DFT results

| compound | symmetry | method | calculated bandgap with any SOC correction, minus the depth of the hole polaron level [eV] |
|---|---|---|---|
| inverse spinel Zn2SnO4 | Imma | derived from HSE06, and from the study of self-trapping (r2SCAN, with the carrier's self-interaction removed), with any spin-orbit correction | 1.87 |
| orthorhombic Mg2AsN3 | Cmc2_1 | derived from HSE06, and from the study of self-trapping (r2SCAN, with the carrier's self-interaction removed), with any spin-orbit correction | 3.20 |
| orthorhombic bismuth tungsten oxide | Aea2 | derived from HSE06, and from the study of self-trapping (r2SCAN, with the carrier's self-interaction removed), with any spin-orbit correction | 2.43 |
| RbTlSiS3 | C2/m | derived from HSE06, and from the study of self-trapping (r2SCAN, with the carrier's self-interaction removed), with any spin-orbit correction | 2.05 |
| Ga2Sn2O7 | C2/c | derived from HSE06, and from the study of self-trapping (r2SCAN, with the carrier's self-interaction removed), with any spin-orbit correction | 1.40 |
| Mg4Te3Se | P-4m2 | derived from HSE06, and from the study of self-trapping (r2SCAN+rVV10, with the carrier's self-interaction removed), with any spin-orbit correction | 2.07 |
| orthorhombic potassium metastannate | Pnma | derived from HSE06, and from the study of self-trapping (r2SCAN, with the carrier's self-interaction removed), with any spin-orbit correction | 2.07 |
| barytocalcite barium calcium carbonate | - | derived from HSE06, and from the study of self-trapping (r2SCAN+rVV10, with the carrier's self-interaction removed), with any spin-orbit correction | 4.68 |
| orthorhombic Rb2SeS | Cmcm | derived from HSE06, and from the study of self-trapping (r2SCAN+rVV10, with the carrier's self-interaction removed), with any spin-orbit correction | 1.42 |
| tetragonal barium squarate | I4/mcm | derived from HSE06, and from the study of self-trapping (r2SCAN+rVV10, with the carrier's self-interaction removed), with any spin-orbit correction | 2.90 |
| triclinic HfZr3O8 | P1 | derived from HSE06, and from the study of self-trapping (r2SCAN, with the carrier's self-interaction removed), with any spin-orbit correction | 4.03 |
| orthorhombic calcium metastannate | Pnma | derived from HSE06, and from the study of self-trapping (r2SCAN, with the carrier's self-interaction removed), with any spin-orbit correction | 2.51 |